a free-standing (100) film of 6 cation layers cut from polar orthorhombic (Pca21) Hf0.5Zr0.5O2, polar axis c, Hf and Zr in alternate planes, 1×2 cell, bare, doped with 1 La for Hf and 1 F for O per 51 Å² cell, dopants in the outermost cation layer at the face with the lower vacuum level before doping by r2SCAN on r2SCAN+rVV10 geometries (remark: not checked against measurements; the doped film is only metastable) => La doping energy relative to hexagonal La₂O₃ and HF as reactants and monoclinic HfO₂ and H₂O as products -2.475 eV per La, ΔE_vac(doped) − ΔE_vac(undoped), both taken as the originally higher-E_vac face minus the originally lower one 0.88 eV
free-standing (101) slab of tetragonal (P42/nmc) ZrO₂ with 6 cation layers, indexed on a 3.6 × 3.6 × 5.2 Å cell, with 2 H2O taken up on each face, doped with 2 La for Zr and 1 O vacancy per 45 Å² cell, dopants in the outermost cation layer by one-shot HSE06 on r2SCAN+rVV10 orbitals and geometries (remark: not checked against measurements; includes a lasting rearrangement of the host) => energy to incorporate lanthanum from hexagonal La₂O₃ while expelling monoclinic ZrO₂ -0.702 eV per La